First-principles data

diamond (Fd-3m) with N on 1.56% of the C sites (2.8×10²¹ cm⁻³) (periodic array of neutral dopants, at the undoped r2SCAN lattice, site symmetry 3m, no spin-orbit coupling) was studied in TASK on r2SCAN geometries (remark: not checked against measurements), where its doping-induced valence band edge shift (aligned at the host cores) equals -0.043 eV, its unfolded spectral weight of the valence band maximum equals 96 %, its nitrogen character of the valence band edge equals 3.7 %, its VBM exchange splitting ΔEex (minority − majority) equals 0.051 eV, its shift of the conduction band minimum on doping, referenced to the host atomic cores equals -0.097 eV and its spectral weight PKm(k) of the conduction band edge state equals 80 %.
Si3Ge (P-4m2) with Sb on 4.17% of the Si sites (1.5×10²¹ cm⁻³) (ordered alloy, periodic array of neutral dopants, site beside 2 Si and 2 Ge, at the undoped r2SCAN lattice, site symmetry mm2, no spin-orbit coupling) was studied in r2SCAN meta-GGA (remark: not checked against measurements; another form is close in energy, and other methods may prefer it), where its doping-induced valence band edge shift (aligned at the host cores) equals -0.080 eV, its unfolded spectral weight of the valence band maximum equals 97 %, its antimony character of the valence band edge equals 6.0 %, its shift of the conduction band minimum on doping, referenced to the host atomic cores equals -0.092 eV, its spectral weight PKm(k) of the conduction band edge state equals 96 % and its fraction of the conduction band edge state on antimony equals 4.8 %.
Within LAK on r2SCAN geometries, bulk Ge (Fd-3m) containing Al_Ge defects at a site fraction of 0.463% (2.0×10²⁰ cm⁻³) (periodically doped with neutral impurities, r2SCAN cell parameters from before doping, excluding SOC, CB edge read at the L point) (remark: not checked against measurements) is found to have a doping-induced valence band edge shift (aligned at the host cores) of 0.029 eV, an unfolded spectral weight of the valence band maximum of 99 %, an aluminum character of the valence band edge of 0.5 %, a shift of the conduction band minimum on doping, referenced to the host atomic cores of 0.021 eV, a spectral weight PKm(k) of the conduction band edge state of 99 % and a fraction of the conduction band edge state on aluminum of 0.2 %.
P6_3mc ZnO with a substitutional Zr_Zn concentration of 5.9×10²⁰ cm⁻³ (1.39% of Zn sites) (periodic charge-neutral doping, pristine r2SCAN lattice constants, SOC not included) was studied in TASK on r2SCAN geometries (remark: not checked against measurements), where its doping-induced valence band edge shift (aligned at the host cores) equals -0.005 eV, its unfolded spectral weight of the valence band maximum equals 92 %, its zirconium character of the valence band edge equals 0.0 %, its shift of the conduction band minimum on doping, referenced to the host atomic cores equals -0.063 eV, its spectral weight PKm(k) of the conduction band edge state equals 98 % and its fraction of the conduction band edge state on zirconium equals 0.6 %.
Within LAK on r2SCAN geometries, ZnO (P63mc) with Mg on 1.39% of the Zn sites (5.9×10²⁰ cm⁻³) (periodic array of neutral dopants, at the undoped r2SCAN lattice, no spin-orbit coupling) (remark: not checked against measurements) is found to have a doping-induced valence band edge shift (aligned at the host cores) of -0.014 eV, an unfolded spectral weight of the valence band maximum of 99 %, a magnesium character of the valence band edge of 0.0 %, a shift of the conduction band minimum on doping, referenced to the host atomic cores of 0.018 eV, a spectral weight PKm(k) of the conduction band edge state of 100 % and a fraction of the conduction band edge state on magnesium of 0.3 %.
Ge-site-doped SiGe (F-43m) with 7.3×10²⁰ Al atoms per cm³ (3.12% of that sublattice) (ordered alloy, periodically repeated neutral dopants, lattice constants fixed at the undoped r2SCAN values, no SOC) was studied in HSE06 on r2SCAN geometries (remark: not checked against measurements), where its doping-induced valence band edge shift (aligned at the host cores) equals 0.117 eV, its unfolded spectral weight of the valence band maximum equals 97 %, its aluminum character of the valence band edge equals 2.1 %, its shift of the conduction band minimum on doping, referenced to the host atomic cores equals 0.046 eV, its spectral weight PKm(k) of the conduction band edge state equals 99 % and its fraction of the conduction band edge state on aluminum equals 0.7 %.
Within HSE06 on r2SCAN geometries, bulk Ge (Fd-3m) containing P_Ge defects at a site fraction of 1.85% (8.1×10²⁰ cm⁻³) (periodically doped with neutral impurities, r2SCAN cell parameters from before doping, excluding SOC, CB edge read at the L point) (remark: not checked against measurements) is found to have a doping-induced valence band edge shift (aligned at the host cores) of -0.075 eV, an unfolded spectral weight of the valence band maximum of 98 %, a phosphorus character of the valence band edge of 1.2 %, a shift of the conduction band minimum on doping, referenced to the host atomic cores of -0.176 eV, a spectral weight PKm(k) of the conduction band edge state of 89 % and a fraction of the conduction band edge state on phosphorus of 6.0 %.
Within HSE06 on r2SCAN geometries, InP (F-43m) with Te on 6.25% of the P sites (1.2×10²¹ cm⁻³) (periodic array of neutral dopants, at the undoped r2SCAN+rVV10 lattice, no spin-orbit coupling) (remark: not checked against measurements) is found to have a doping-induced valence band edge shift (aligned at the host cores) of -0.065 eV, an unfolded spectral weight of the valence band maximum of 99 %, a tellurium character of the valence band edge of 6.2 %, a shift of the conduction band minimum on doping, referenced to the host atomic cores of -0.066 eV, a spectral weight PKm(k) of the conduction band edge state of 93 % and a fraction of the conduction band edge state on tellurium of 1.3 %.